Computed values

When the recoil ejection of Br from the surface of initially bare Si(100), with buckled dimers (p(2×2)), then modified (added HBr: 1.7 per nm²) (kick along the outward normal to the Br atom, which has 1 Br-Si bond to the surface and is outermost, 1.18 nm² cell at 0 K, one trajectory after a recoil of 5.03 eV) is calculated with r²SCAN molecular dynamics, the gain in potential energy (at 16.19 fs) is 0.78 eV, the gain in potential energy (at 31.59 fs) is 1.63 eV, the gain in potential energy (at 51.39 fs) is 2.56 eV, the gain in potential energy (at 77.79 fs) is 3.39 eV, the gain in potential energy (at 106.39 fs) is 3.77 eV and the gain in potential energy (at 141.59 fs) is 3.99 eV.